{"formula": "Σ19 (116)[1-10] symmetric tilt bicrystal of bcc W with N at the grain boundary", "case": "interstitial occupancy, solute areal density of 3.23×10¹⁴ cm⁻²", "xc": "PBEsol + Landauer transport", "remark": "the same calculation in r2SCAN missed its lab check on pure metals' clean boundaries; the functionals differ widely on the added resistance; may not be converged", "solute-induced increase in specific grain boundary resistance [fΩ m²]": -0.080, "specific resistance [fΩ m²]": 1.10, "average probability of electron reflection [%]": 51.3, "Landauer conductance per unit cross-sectional area [×10¹⁵ S/m²]": 0.4667}
{"formula": "Mn in fcc Ir (at the Σ3 (112)[1-10] STGB)", "case": "substitutional at Ir site, 2.76 solute atoms/nm²", "xc": "r2SCAN + Landauer transport", "remark": "this method missed its lab check on pure metals' clean boundaries; what a magnetic solute adds depends strongly on the functional; may not be converged", "solute-induced increase in specific grain boundary resistance [fΩ m²]": 0.137, "specific resistance [fΩ m²]": 0.711, "average probability of electron reflection [%]": 58.7, "Landauer conductance per unit cross-sectional area [×10¹⁵ S/m²]": 0.8255}